Simulation summary

the reaction CH3C(C)CHC(CH3)CHO* → CH3C(C)CC(CH3)CHO* + H* on Ru(10-11) | RPBE//rev-vdW-DF2 | transition-state energy relative to the adsorbed reactant: 0.66 eV
*BHF → *BF + *H over Mo(110) | optB88-vdW//rev-vdW-DF2 (remark: the same calculation in rev-vdW-DF2 missed its lab check) | transition-state energy relative to the adsorbed reactant: 0.08 eV